Computed values

1. non-crystalline LaWNbOx (La:W:Nb = 44:30:26): r2SCAN with HSE06's shift (remark: a learned potential made the glass) calculated Tauc gap 4.584 eV, refractive index at 633 nm 2.009
2. non-crystalline TaSiOx (Ta:Si = 72:28): r2SCAN with HSE06's shift (remark: a learned potential made the glass) calculated Tauc gap 4.941 eV, refractive index at 633 nm 1.914